Calculated properties

crystal & system & method & center-to-ligand V-C separation [angstrom] & minimum C-V-C angle [deg] & largest C–V–C bond angle [deg] \\
\hline
gaseous V(vinyl)4⁻ & triplet, anion of: tetravinylvanadium & ωB97X-D3(BJ) & 2.084 & 109 & 110 \\